Simulation summary

r2SCAN meta-GGA predicts that delafossite AgAlO2 (R-3m) (temperature: 300, carriers: electrons, doping: 19) has an electron mobility μ_e at 300 K along the second-highest-mobility axis (AMSET) of 40 cm²/Vs, a relative contribution of polar optical phonons to electron scattering in the pure crystal at 300 K of 77 %, a Fröhlich scattering rate for electrons in the pristine material at 300 K of 34.5 per ps, an AMSET-calculated mobility at 300 K for an electron concentration of 10¹⁹ cm⁻³ of 48 cm²/Vs, an electrical conductivity at an electron concentration of 10¹⁹ cm⁻³ and 300 K (AMSET) of 76 S/cm and an n-type PF_max at 300 K (AMSET, best axis) of 9.2 μW/(cm K²). r2SCAN meta-GGA predicts that Sc2OSe2 (C2/m, No. 12) (temperature: 300, carriers: electrons, doping: 19) has an electron mobility μ_e at 300 K along the second-highest-mobility axis (AMSET) of 29 cm²/Vs, a relative contribution of polar optical phonons to electron scattering in the pure crystal at 300 K of 96 %, a Fröhlich scattering rate for electrons in the pristine material at 300 K of 68.5 per ps, an AMSET-calculated mobility at 300 K for an electron concentration of 10¹⁹ cm⁻³ of 29 cm²/Vs, an electrical conductivity at an electron concentration of 10¹⁹ cm⁻³ and 300 K (AMSET) of 46 S/cm and an n-type PF_max at 300 K (AMSET, best axis) of 36.4 μW/(cm K²). r2SCAN meta-GGA gives CaGa2O4 (monocalcium gallate) (P2_1/m, No. 11) (temperature: 300, carriers: electrons, doping: 19) an electron mobility μ_e at 300 K along the second-highest-mobility axis (AMSET) of 136 cm²/Vs, a relative contribution of polar optical phonons to electron scattering in the pure crystal at 300 K of 96 %, a Fröhlich scattering rate for electrons in the pristine material at 300 K of 33.9 per ps, an AMSET-calculated mobility at 300 K for an electron concentration of 10¹⁹ cm⁻³ of 104 cm²/Vs, an electrical conductivity at an electron concentration of 10¹⁹ cm⁻³ and 300 K (AMSET) of 167 S/cm and an n-type PF_max at 300 K (AMSET, best axis) of 3.6 μW/(cm K²). r2SCAN meta-GGA predicts that Zn2GeSiN4 (I-4) (temperature: 300, carriers: electrons, doping: 19) has an electron mobility μ_e at 300 K along the second-highest-mobility axis (AMSET) of 628 cm²/Vs, a relative contribution of polar optical phonons to electron scattering in the pure crystal at 300 K of 86 %, a Fröhlich scattering rate for electrons in the pristine material at 300 K of 8.7 per ps, an AMSET-calculated mobility at 300 K for an electron concentration of 10¹⁹ cm⁻³ of 202 cm²/Vs, an electrical conductivity at an electron concentration of 10¹⁹ cm⁻³ and 300 K (AMSET) of 323 S/cm and an n-type PF_max at 300 K (AMSET, best axis) of 5.4 μW/(cm K²).